[DFT-PBEsol] tetragonal AlMg₃Sr₄ (space group P4/mmm), neutral Mg-on-Sr antisite (MgSr) (8-fold site), cell size N_atoms = 32: density of states within about 0.4 eV of the Fermi energy = 0.791 states/eV per atom
[r2SCAN+SOC] tetragonal BiCaMg (space group I4/mmm): calculated band gap = 0.00 eV
[DFT (r2SCAN)] tetragonal As₄La₂Pt₃Ru (space group P4̄m2), neutral Pt vacancy defect (VPt) (5-fold site), 30-atom supercell, referenced to the pure elements: formation energy E_f = 1.49 eV
[DFT (LDA)] CrSeI (space group P21/m), Sb substituting for Se, 1 in 8 (remark: doubtful): substitution energy E_sub = 1.83 eV